formula, symmetry, system, theory, remark, result
"a-SiOC with 9% C and no H, with a single Rh interstitial", -, "for q = -1, averaged over cells with only the lowest-energy site of each counted", DFT (r2SCAN), the glass is a bond-switching model, Bader charge of Rh -0.75 e; net spin moment 0.0 μB
Ir, Fm-3m, "Rh migration by the vacancy mechanism, on Ir's site, paired with a vacancy of Ir", DFT (r2SCAN), -, Bader charge of Rh (at the transition state) 0.14 e; magnetic moment of Rh (at the transition state) 0 μB; relaxation volume (at the transition state) -2.2 Å³; shortest Rh-Ir distance (at the transition state) 2.69 Å
tantalum nitride TaN, P6̄2m, interstitial Rh diffusion, DFT (r2SCAN), -, Bader charge of Rh (in the lowest state) -0.98 e; magnetic moment of Rh (in the lowest state) 0 μB; relaxation volume (in the lowest state) 19.8 Å³; shortest Rh-N distance (in the lowest state) 2.12 Å; shortest Rh-Ta distance (in the lowest state) 2.30 Å
bare Rh(111), -, "surface Rh atom (bonded to 9 Rh, and to 2 C of the adsorbate; 0.2 Å above the adsorbate-free surface's top heavy atom; one of 2 alike) beside reacted RuCp2 (split into C5H5Ru (on Rh) and C5H5 (on Rh)), coverage 1.01 per nm²", r²SCAN on r²SCAN+rVV10 geometries, other products may be lower, "Bader charge of Rh (ground state) 0.06 e; Bader charge of Rh (with the core hole, counting its charge) -0.06 e"
TaC, Fm-3m, "Rh migration by the vacancy mechanism, on C's site, paired with a vacancy of C", DFT (r2SCAN), -, Bader charge of Rh (at the transition state) -1.12 e; magnetic moment of Rh (at the transition state) 0 μB; relaxation volume (at the transition state) 16.5 Å³; shortest Rh-C distance (at the transition state) 2.04 Å; shortest Rh-Ta distance (at the transition state) 2.42 Å
tungsten carbide W₂C, P3̄1m, interstitial Rh diffusion, DFT (r2SCAN), -, Bader charge of Rh (in the lowest state) -0.46 e; magnetic moment of Rh (in the lowest state) 0 μB; relaxation volume (in the lowest state) 13.6 Å³; shortest Rh-C distance (in the lowest state) 2.15 Å; shortest Rh-W distance (in the lowest state) 2.49 Å